Q: What does r2SCAN+rVV10 give for a neutral Ge atom on C's site in clean diamond(001)-2×1 (1.01 nm² cell) (remark: includes a rearrangement of the surface)?
A: The mean length of the Ge atom's bonds to the host (in the top atomic layer) is 2.07 Å.